Task: estimate the r²SCAN+rVV10 result for orthorhombic KNaAg2GeS4 (F222) (elements: Ag and Na).
Answer: energy of the cheapest swap of Ag and Na 0.53 eV